According to r2SCAN+U, NaCeCl4 (P-1) has a shortest Ce–Cl distance of 2.69 Å and a shortest Na–Cl distance of 2.76 Å.

According to r2SCAN, ZrTaW4 (F-43m) has a 4d orbital population per Zr atom (occupied states) of 3.0, an EF-referenced center of mass of the occupied Zr 4d partial DOS of -2.26 eV, a 5d orbital population per Ta atom (occupied states) of 3.8, an EF-referenced center of mass of the occupied Ta 5d partial DOS of -2.20 eV, a 5d orbital population per W atom (occupied states) of 5.0 and an EF-referenced center of mass of the occupied W 5d partial DOS of -2.80 eV.

According to r2SCAN+rVV10 shifted to the HSE06 gap, BiAsO3 (P21/c) has a direct absorption onset at α = 1 μm⁻¹ of 4.08 eV, a calculated onset–gap separation (E_onset − E_gap) of 0.49 eV, a direct absorption onset at α = 10 μm⁻¹ of 4.37 eV, an α_dir(589 nm) of 0.00 per μm and an ideal PCE at 0.5 μm absorber thickness (direct transitions only) of 0.0 %.

At the r2SCAN+rVV10 level, BeSO4·4H2O (I-4c2) shows a hull distance of 0.0 meV atom⁻¹, an E_coh of 4.10 eV/atom and a mass density of 1.76 g cm⁻³. Experiment gives BeSO4·4H2O (I-4c2) a density of 1.713 g/cm³ (tetragonal, 283.65 K).

At the r2SCAN+rVV10 level, Y4Te3S (R-3m) shows an Y 4d PDOS at EF (states/eV/Y atom) of 0.65, a Te 5s PDOS at EF (states/eV/Te atom) of 0.006, a Te 5p PDOS at EF (states/eV/Te atom) of 0.065 and a S 3p PDOS at EF (states/eV/S atom) of 0.029.

According to r2SCAN, Ga12PdSc4 (Im-3m) has an unscreened plasma frequency of 3.36 eV, an RMS Fermi velocity of 5.74 ×10⁵ m/s and a ρ0λ product of 27.2 ×10⁻¹⁶ Ω m².

According to r2SCAN, Al3Ga6Ag (Cmc21) has an Ag 4d PDOS at EF (states/eV/Ag atom) of 0.048, a Ga 4s PDOS at EF (states/eV/Ga atom) of 0.075, a Ga 4p PDOS at EF (states/eV/Ga atom) of 0.24 and an Al 3p PDOS at EF (states/eV/Al atom) of 0.19.

At the r2SCAN level, W5Ti (Cmmm) shows an EFG tensor eigenvalue Vzz for Ti of 0.44 ×10²¹ V/m², a quadrupole asymmetry parameter for titanium of 0.41, an unsigned quadrupole coupling constant (QCC) of Ti of 2.64 MHz and a highest zero-field quadrupole resonance frequency of the Ti nuclei of 0.555 MHz.

According to r2SCAN shifted to the HSE06 gap, Sc2(SeO3)3·3H2O (R3c) has a n∞ of 1.73, a high-frequency dielectric constant of 3.00, a n(589 nm) of 1.76, a Δn (long-wavelength limit) of 0.073, a Δn at 589 nm of 0.078 and a V-number of 41.

According to r2SCAN, SnGa4Zn3Sr2 (P-4m2) has an average QTAIM atomic volume of Sr of 19.4 Å3, an average QTAIM atomic volume of Zn of 19.3 Å3, an average QTAIM atomic volume of Ga of 22.2 Å3 and an average QTAIM atomic volume of Sn of 26.9 Å3.

According to r2SCAN+rVV10, Bi2Sn2Au3 (C2/m) has an elastic tensor component C44 of 17.3 GPa, an elastic tensor component C55 of 23.8 GPa, an elastic tensor component C66 of 24.5 GPa, an elastic tensor component C15 of -6.9 GPa, an elastic tensor component C25 of 5.4 GPa and an elastic tensor component C35 of -1.3 GPa.

According to HSE06, C5H8N4O2 (Pca21) has a calculated electronic band gap of 6.40 eV.

According to r2SCAN+U, Mg2VP3O11 (P21/c) has a magnetization M of 0.12 μB/atom.

At the r2SCAN+U+rVV10 level, KCaTiBr6 (C2/c) shows an effective mass of electrons of 18.00 m0.

According to r2SCAN, ordered Hf2Sn0.5Si0.5C (P-6m2) has a calculated band gap with SOC of 0.00 eV.

At the r2SCAN level, HfRuIrZn (F-43m) shows an E_form of -0.61 eV/atom.